DFT results

## Rh4Pt5Cu [No. 123]
DFT-r2SCAN results
net magnetization: 0.05 Bohr magnetons per atom

## LaCuTa2O7Cl [P4/mmm]
r2SCAN+U results
net magnetization: 0.00 Bohr magnetons per atom

## CeFeGeH2 [P63/mmc]
DFT-r2SCAN results
net magnetization: 0.00 Bohr magnetons per atom

## VCrMnSi [No. 216]
DFT-r2SCAN results
net magnetization: 0.50 Bohr magnetons per atom